DFT results

Calculations on YCu$_8$Mn$_7$O$_{16}$ (P-1) with r2SCAN+U yield a D$_{calc}$ of 5.34 g/cm³ and a signed distance to the hull of all other phases (positive above) of 35 meV/atom.
With the RPA on formation and cohesion (on r2SCAN's orbitals), we obtain for FePd$_8$ (I4/mmm) a ΔE$_f$^RPA of -0.14 eV/atom and a cohesive energy in the random-phase approximation of 3.78 eV/atom.
With DFT-HSE06, we obtain for ZnAlAsSe (Pmm2) a calculated E$_g$^dir of 1.85 eV, a calculated E$_{gap}$ with SO coupling of 1.81 eV, a D$_{calc}$ of 4.43 g/cm³ and a signed distance to the hull of all other phases (positive above) of 48 meV/atom.
Calculations on HgCdSeS (R3m) with r2SCAN+rVV10 yield a net spin moment of 0.00 μB per atom.
Calculations on the (211) surface of WRu2Be (Fm-3m) with DFT-r2SCAN yield an E$_{vac}$ − E$_F$ of 4.43 eV.
With r2SCAN+rVV10, we obtain for Rb$_5$O$_2$ (C2/m) a calculated VBM–CBM gap of 0.00 eV.
In the lab, ThGeO4 (I41/a) shows a bulk modulus of 184 GPa (scheelite). Calculations on scheelite-type ThGeO$_4$ with r2SCAN+rVV10 yield a bulk modulus of 194 GPa.
Calculations on Li$_4$Hf$_3$S$_8$ (R-3m) with r2SCAN+rVV10 yield a modulus of rigidity of 39 GPa and an elastic modulus (E) of 95 GPa.
Calculations on La$_3$Pd$_2$Tl$_3$ (P-62m) with r2SCAN+rVV10 yield a net spin moment of 0.00 μB per atom.
With r2SCAN+rVV10, we obtain for a (111) slab of Sr$_2$Pd$_2$Sb (C2/c) an E$_{vac}$ − E$_F$ of 2.45 eV.
With r2SCAN+rVV10, we obtain for CaCdGa (C2/m) a cell volume per atom of 23.0 Å³ per atom.
Calculations on the (100) surface of AlV3O9 (C2/c) with PET-MAD, on structures that it relaxed and DFT didn't (remark: on (100), C next to Al, H to O) yield a MLIP energy of adjacent coadsorbed CH$_4$ fragments (MLIP-relaxed structures) of -0.40 eV.
Experiment gives KPb2(CO3)2F (P63/mmc) a density of 5.807 g/cm³ (X-ray density). Calculations on KPb$_2$(CO$_3$)$_2$F (P6$_3$/mmc) with r2SCAN+rVV10 yield a D$_{calc}$ of 5.94 g/cm³, a signed distance to the hull of all other phases (positive above) of -10 meV/atom and an atomisation energy per atom of 5.16 eV/atom.
With DFT-r2SCAN, we obtain for Zr$_6$CN$_2$ (P-31m) (remark: the magnetic order is undecided) a largest atomic magnetic moment of 0.10 μB, a saturation magnetization of 0.16 T and a Fermi-level spin polarization magnitude of 8 %.
Calculations on Mo$_2$O$_3$ (R-3c) with r2SCAN+U+rVV10 yield a largest atomic magnetic moment of 1.68 μB, a saturation magnetization of 0.00 T and a FM stabilisation energy against the most favourable competing order of -210 meV per magnetic atom.
Calculations on sulvanite-type Cu$_3$NbTe$_4$ with an optimally tuned hybrid with spin-orbit coupling yield a calculated VBM–CBM gap of 1.59 eV.
With DFT-r2SCAN, we obtain for quaternary Heusler VFeCoAl a modulus of rigidity of 125 GPa and an elastic modulus (E) of 304 GPa.
Calculations on Nb$_2$Al$_3$ (Fdd2) with DFT-r2SCAN yield a net spin moment of 0.00 μB per atom.
Calculations on Ga at an interstitial site in Pb$_3$SnTe$_4$ (P4/mmm) with r2SCAN+rVV10 yield an E$_b$ of one added Ga atom of -1.58 eV, a V(host + one Ga atom) − V(host) of 37.4 Å³ and a M$_{tot}$(host cell + one Ga atom) − M$_{tot}$(host cell) of 0.00 μB.
With r2SCAN+rVV10, we obtain for ordered Hg$_{0.125}$Cd$_{0.875}$Te (F-43m) a D$_{calc}$ of 6.01 g/cm³, a signed distance to the hull of all other phases (positive above) of 1 meV/atom and an atomisation energy per atom of 2.33 eV/atom.
Calculations on SrGe$_4$O$_9$ (P321) with DFT-r2SCAN yield a net spin moment of 0.00 μB per atom.
Calculations on an Ac substitutional on Sr in scheelite SrWO$_4$ with the study of a defect in HSE06 (with r2SCAN's lattice and size correction) yield an E$_C$ − E$_D$ (HSE06) of 0.91 eV and a distance of the deepest charge transition level from the closer band edge, calculated with HSE06 of 0.91 eV.
Calculations on La2Sn2O7 (P21/c) with r2SCAN+rVV10 yield a modulus of rigidity of 40 GPa and an elastic modulus (E) of 94 GPa.
With r2SCAN+D4, we obtain for ZrB (R-3m) a modulus of rigidity of 93 GPa and an elastic modulus (E) of 235 GPa.
Calculations on NbNi$_6$Te$_2$ (I-4m2) with DFT-r2SCAN yield a net spin moment of 0.00 μB per atom.
Calculations on Mg at an interstitial site in La$_6$WO$_{12}$ (R-3) with r2SCAN, against HSE06's band edges yield a distance of the deepest charge transition level from the closer band edge of 1.10 eV.
With DFT-r2SCAN, we obtain for ScZr$_3$ (P6$_3$/mmc) a net spin moment of 0.00 μB per atom.
Calculations on a (10-10) slab of Hf$_2$GaN (P6$_3$/mmc) with DFT-r2SCAN yield an E$_{vac}$ − E$_F$ of 3.69 eV.
With RPBE, we obtain for the (201) surface of Y4AsTe3 (Cmmm) a RPBE adsorption energy of H of 0.04 eV.
With DFT-r2SCAN, we obtain for Mg5Te4S (I-4m2) an electronic dielectric permittivity ε$_{el}$ (r2SCAN meta-GGA) of 4.83.
With DFT-r2SCAN, we obtain for eta-TiNi3 (P63/mmc) (rich: Ni) an E$_{surf}$ for the lowest-energy termination of the most easily formed face in the Ni-rich limit of 2.39 J/m2 and a Φ (lowest-energy face, lowest-energy termination, Ni-rich limit) of 5.07 eV.
Calculations on Na$_2$VF$_5$ (P2$_1$/c) with r2SCAN+rVV10 yield an E$_{form}$ of -3.21 eV/atom.